{"compound": "SrAg2SbAs (100)", "space_group": "P4/nmm", "system": "6.9 Å thick film", "method": "MS1", "vacuum work function [eV]": 4.16}
{"compound": "LaIr2Al2", "system": "(100) thin film, thickness: approx. 8 Å, indexing: ordered cell", "method": "DFT-LDA", "electronic density of states near the Fermi level (within about 0.2 eV) [states/eV per atom]": 0.563}
{"compound": "Co10NiPtAl4", "space_group": "Imm2", "method": "r2SCAN meta-GGA", "remark": "doubtful: it includes the strain energy of another functional's geometry", "ΔH_mix relative to Co5NiAl2 (Amm2) and Co5PtAl2 (Amm2) [meV per atom]": 0.586}
{"compound": "Fe2Co2Pd (110)", "space_group": "I4/mmm", "system": "7.9 Å thick film", "method": "DFT (PBEsol)", "γ_surf [J m⁻²]": 2.41}
{"compound": "MgGeAsP", "space_group": "I212121", "method": "PET-OMAD-S (machine-learned potential)", "K0 [GPa]": 60}
{"compound": "BaNb2O6", "space_group": "Pbam", "system": "Ge substituting for O (site 2 of 3), 1 in 24", "method": "HSE06 hybrid DFT", "ΔE_sub [eV]": 7.95}
{"compound": "BiRhF6", "space_group": "R-3", "system": "Hf substitutional on Bi (Hf(Bi)), 1 out of 4", "method": "HISS", "calculated maximum gap around the Fermi energy [eV]": 3.074, "calculated energy separation between the highest filled and lowest empty states [eV]": 0.000, "net magnetic moment of the simulation cell (spin only) [μ_B]": 1, "largest single-site spin moment (m_max) [μ_B]": 0.274}
{"compound": "hardystonite (Ca2ZnSi2O7)", "system": "Bi substitutional on Zn (Bi(Zn)), 1 out of 4", "method": "HSE06 hybrid DFT", "remark": "doubtful: it includes the strain energy of another functional's geometry", "ΔE_sub [eV]": 4.24}